Simulation summary

Task: estimate the r²SCAN+U result for orthorhombic RbCeCl4 (space group Pnma, no. 62).
Answer: opposite-spin valence band edge below the VBM 1.16 eV and width of the fully spin-polarized energy window above the CBM 0.88 eV

Task: estimate the r²SCAN+rVV10 result for K4Np3PuS8 (space group R-3m).
Answer: opposite-spin valence band edge below the VBM 2.34 eV and width of the fully spin-polarized energy window above the CBM 0.68 eV

Q: What does r²SCAN+U give for monoclinic Rb3Ba2PuO6 (space group C2/m, no. 12)?
A: The opposite-spin valence band edge below the VBM is 0.72 eV and the width of the fully spin-polarized energy window above the CBM is 0.40 eV.

Q: What does r²SCAN+U give for CaYCr2O8 (space group F222)?
A: The opposite-spin valence band edge below the VBM is 2.20 eV and the width of the fully spin-polarized energy window above the CBM is 0.17 eV.

Q: What does r²SCAN give for monoclinic gadolinium aluminium borate (space group C2, no. 5)?
A: The opposite-spin valence band edge below the VBM is 0.02 eV and the width of the fully spin-polarized energy window above the CBM is 1.29 eV.

Q: What does r²SCAN+U give for trigonal TlGaUCl6 (space group P-31c, no. 163)?
A: The opposite-spin valence band edge below the VBM is 0.59 eV and the width of the fully spin-polarized energy window above the CBM is 0.91 eV.

Task: estimate the r²SCAN+U result for monoclinic RbUPuO6 (space group C2/m, no. 12).
Answer: opposite-spin valence band edge below the VBM 0.62 eV and width of the fully spin-polarized energy window above the CBM 0.55 eV

Q: What does r²SCAN+U give for monoclinic Fe4OF7 (space group Cm, no. 8)?
A: The opposite-spin valence band edge below the VBM is 0.81 eV and the width of the fully spin-polarized energy window above the CBM is 1.90 eV.

Task: estimate the r²SCAN+rVV10 result for triclinic C10H10Cl10Cu3N2 (space group P-1, no. 2).
Answer: opposite-spin valence band edge below the VBM 0.02 eV and width of the fully spin-polarized energy window above the CBM 0.21 eV

Task: estimate the r²SCAN+U result for monoclinic NaBa3MoO6 (space group C2/c, no. 15).
Answer: opposite-spin valence band edge below the VBM 1.58 eV and width of the fully spin-polarized energy window above the CBM 0.43 eV

Q: What does r²SCAN+U give for monoclinic Sr2PuCl8 (space group C2/m, no. 12)?
A: The opposite-spin valence band edge below the VBM is 0.09 eV and the width of the fully spin-polarized energy window above the CBM is 1.04 eV.

Task: estimate the r²SCAN result for monoclinic Ba8Ni6N7 (space group C2/c, no. 15).
Answer: opposite-spin valence band edge below the VBM 0.04 eV and width of the fully spin-polarized energy window above the CBM 0.14 eV